Simulation summary

formula	case	theory	remark	result
gaseous CuCl(NMe3)	name: chloro(trimethylamine)copper	B2GP-PLYP-D3(BJ)//ωB97X-D3(BJ)	not checked against measurements; the ion is at best metastable	anion vertical detachment energy (the anion is in loosely held pieces) 1.60 eV
unfunctionalized GaN(10-10)	ordered monolayer of the carboxylic acid C12H25NO2 (R-COOH → RCOO* + H*, R = 11-aminoundecyl, H* on a surface anion), 4.06 molecules per nm², 2 per cell	rev-vdW-DF2	-	number of gauche bonds in the tails 0 per cell; mean number of bonds to the surface 1.5 per molecule; mean bond length from the molecule's O to the surface's Ga 1.96 Å